- orthorhombic TiFeCo (Imma): r2SCAN magnetic moment 0.9 μ_B/atom
- cubic WO3 (Fd-3m): r2SCAN magnetic moment 0.0 μ_B/atom
- ZrAlSb (P4/nmm): r2SCAN+rVV10 magnetic moment 0.0 μ_B/atom
- TiNiCu (I4mm): r2SCAN magnetic moment 0.0 μ_B/atom
- orthorhombic RhTeCl (Pmmn): r2SCAN+rVV10 magnetic moment 0.0 μ_B/atom
- triclinic Ge2OS (P-1): vdW-DF3-opt2 magnetic moment 0.0 μ_B/atom
- rhombohedral Li7LaP2 (R-3m): r2SCAN magnetic moment 0.0 μ_B/atom
- orthorhombic CaY2Pd (Cmcm): r2SCAN magnetic moment 0.3 μ_B/atom